Simulation summary

With r2SCAN+rVV10, we obtain for strontium calcium sulfide (Sr$_{5}$CaS$_{6}$) [No. 12] a calculated least direct gap of 3.28 eV.

With r2SCAN+rVV10 and r2SCAN, we obtain for CuAlSnSe4 [I-4] a largest shear thickness coupling k2 of 1.0 %, a largest clamped film e31f of 0.17 C/m² and a largest harvesting figure of 0.34 GPa.

Calculations on valence-band holes in ordered Ba$_{0.8}$Sr$_{0.2}$F$_{2}$ [No. 87] with HSE06 with spin–orbit coupling (remark: The holes are so heavy that they may hop rather than move in bands, which the calculation assumes) yield a Seebeck coefficient at 300 K (doping 1e+18 per cm³) of 837 μV/K, a Seebeck coefficient at 300 K (doping 1e+19 per cm³) of 638 μV/K, a Seebeck coefficient at 300 K (doping 1e+20 per cm³) of 440 μV/K and a Seebeck coefficient at 300 K (doping 1e+21 per cm³) of 241 μV/K.

With r2SCAN meta-GGA, we obtain for Cr3RhN [Pm-3m] (remark: In frozen waves, with the same functional and other k-points, the mode nearest to the one at 155 cm⁻¹ lies at 144, so that frequency is doubtful; In frozen waves, with the same functional and other k-points, the mode nearest to the one at 160 cm⁻¹ lies at 171, so that frequency is doubtful; In frozen waves, with the same functional and other k-points, the mode nearest to the one at 649 cm⁻¹ lies at 675, so that frequency is doubtful) a highest mode slope of 6.1 cm-1/GPa, a highest mode Gruneisen parameter of 1.54, a least Gruneisen parameter of modes from 50 cm-1 of 0.48 and a bulk modulus of 163 GPa.

Calculations on La$_{2}$Hf$_{2}$O$_{5}$Se$_{2}$ [No. 139] (T/K = 600) with r2SCAN meta-GGA yield a median speed (heat carriers along the worst direction) of 1.9 km/s and a median lifetime (heat carriers along the worst direction) of 20 ps.

Calculations on zinc nickel oxide (ZnNi$_{2}$O$_{4}$) [No. 88] (T/K = 600) with r2SCAN+U yield a cubic forces at classical thermal displacements percent of harmonic of 22, a four phonon percent of heat carrying phonons scattering of 6 and a tunnelling percent of conductivity of 6.

With r2SCAN+U, we obtain for CuMn2F9 [P-3m1] a formation energy of -2.41 eV/atom.

Calculations on Ti$_{2}$GeN [No. 194] with r2SCAN meta-GGA yield a phonon-limited resistivity at 300 K of 19.0 μΩ cm.

With r2SCAN meta-GGA, we obtain for the XPS Y 3d signal of Y$_{3}$Al$_{5}$O$_{12}$ garnet (reference: yttrium, in space group 194) a binding energy from the valence band top of 154.82 eV, a binding energy shift of -0.98 eV, an initial state part of the shift of -3.56 eV and a screening part of the shift of 2.57 eV.

Calculations on electrons in Sr2BN2Cl [Pnma] with r2SCAN with spin–orbit coupling yield a Seebeck coefficient at 600 K (doping 1e+18 per cm³) of -475 μV/K, a Seebeck coefficient at 600 K (doping 1e+19 per cm³) of -280 μV/K and a Seebeck coefficient at 600 K (doping 1e+20 per cm³) of -112 μV/K.

With r2SCAN meta-GGA, we obtain for Cs4Cu3F10 [C2] (at 300 K) a cubic forces at classical thermal displacements percent of harmonic of 27, a four phonon percent of heat carrying phonons scattering of 12 and a tunnelling percent of conductivity of 30.

Calculations on silver cadmium indium sulfide (AgCd$_{2}$InS$_{4}$) [No. 121] with r2SCAN+rVV10 yield a vibrational free energy (50 K) of 31 meV/atom, a vibrational free energy (100 K) of 25 meV/atom, a vibrational free energy (200 K) of 2 meV/atom, a vibrational free energy (298 K) of -31 meV/atom, a vibrational free energy (600 K) of -176 meV/atom and a vibrational free energy (1000 K) of -428 meV/atom.

Calculations on barium strontium sulfide (BaSr$_{2}$S$_{3}$) [No. 71] with r2SCAN+rVV10 (remark: without LO-TO splitting) yield a highest zone-center phonon frequency of 227 cm-1.

Calculations on Li$_{2}$CaGeO$_{4}$ [No. 121] (T/K = 300) with r2SCAN meta-GGA yield a frequency below which heat is carried in 100 nm grains (50%) of 116 cm-1 and a frequency below which heat is carried in 100 nm grains (90%) of 331 cm-1.

With r2SCAN meta-GGA, we obtain for zirconium rhodium germanide (Zr$_{4}$Rh$_{7}$Ge$_{6}$) [No. 229] a resistivity rise at 300 K of 0.36 % per K, a resistivity at 77 K of 14 μΩ cm, a resistivity of 8nm wire along best of three axes at 300 K of 130 μΩ cm, a current weighted mean free path at 300 K of 4.0 nm, a Drude lifetime at 300 K of 12 fs and an electronic thermal conductivity by Wiedemann Franz at 300 K of 7.6 W/(m K).

Calculations on negative charge carriers (e⁻) in ordered Sr$_{0.5}$Ca$_{0.5}$MoO$_{4}$ [No. 119] with HSE06 with spin–orbit coupling yield a Seebeck coefficient at 300 K (doping 1e+18 per cm³) of -515 μV/K, a Seebeck coefficient at 300 K (doping 1e+19 per cm³) of -319 μV/K, a Seebeck coefficient at 300 K (doping 1e+20 per cm³) of -140 μV/K and a Seebeck coefficient at 300 K (doping 1e+21 per cm³) of -38 μV/K.